| formula | symmetry | system | functional | remark | result | expt. |
|---|---|---|---|---|---|---|
| TiBr2 | - | sheet, +2.4% uniaxial strain along a shortest lattice vector | r²SCAN+rVV10 | doubtful: the gap is so narrow that the bands may be inverted | hole mass (harmonic mean over directions) 2.241 m_e | - |
| ordered Sc0.75In0.25N | R-3m | +1.5% uniaxial strain along [1-100], other dimensions held | PBE | - | mean distance to the nearest neighbour 2.273 Å; shortest distance from In to its first shell of neighbours 2.333 Å; longest distance from In to its first shell of neighbours 2.351 Å | - |
| N3Nb2Ti | Immm | +2% uniaxial strain along [001] | PBE | - | lattice constant a 3.034 Å; lattice constant b 4.355 Å; lattice constant c 9.520 Å; density 7.278 g/cm³; mean distance to the nearest neighbour 2.150 Å; shortest distance from Nb to its first shell of neighbours 2.185 Å | - |
| MoSSe | P-6m2 | +1% uniaxial strain along [0001] | PBE+D3(BJ) | - | lowest optical phonon at the zone centre (negative if imaginary) 31.76 cm⁻¹ | - |
| wurtzite CSi | - | - | PBE | - | calculated smallest direct gap 3.963 eV | CSi (cubic, F-43m): smallest direct gap = 6.0 eV (300 K) |
| YAgOTe | P3m1 | - | RPBE | - | density of states within about 0.2 eV of the Fermi level 0.269 states/eV per atom; mean Fermi velocity 2.879 10⁵ m/s | - |
| Pd5NiGe3 | Amm2 | - | PBEsol | - | volume 14.2 Å³/atom | - |
| ordered Sn0.25Ge0.25Si0.5O2 | I-4m2 | - | PBEsol | - | calculated smallest direct gap 1.632 eV | - |
| ordered In0.75Al0.25N | Cm | -0.75% biaxial strain in the (001) plane | r2SCAN | - | electron effective mass 0.11 m_e | - |
| GdTaO4 | P2/c | +1% biaxial strain in the (001) plane | PBEsol | - | calculated band gap 3.46 eV | - |
| ordered Li3SCl0.5I0.5 | P4/mmm | - | PBE+D3(BJ) | - | volume 19.1 Å³/atom | - |
| Ba2HfO4 | I4/mmm | -1% uniaxial strain along [001] | PBE | - | volume 17.0 Å³/atom | - |
| InO3Sc | R32 | - | PBE | doubtful: it includes the strain energy of another functional's geometry | formation energy -2.51 eV/atom | - |
| Fe3Co10Mn | P3m1 | - | PBEsol | - | density of states within about 0.4 eV of the Fermi level 1.274 states/eV per atom; spin polarisation near the Fermi level -15.11 %; largest spin moment on one atom 2.128 μB | - |
| CdGeAs2 | Pmn21 | - | PBE | - | density 5.211 g/cm³; mean distance to the nearest neighbour 2.487 Å | CdGeAs2 (amorphous): density = 5.35 g/cm³ (melt-quenched glass) |
| Hg2ZnCd3SSe5 | P3m1 | - | PET-OMAD-S (machine-learned potential) | - | lowest optical phonon at the zone centre (negative if imaginary) 17.16 cm⁻¹ | - |